Computed values

When orthorhombic Hf$_{3}$WO$_{8}$ in Pmmm, no. 47 is calculated with PBEsol, the cell volume per atom is 10.4 Å³ per atom.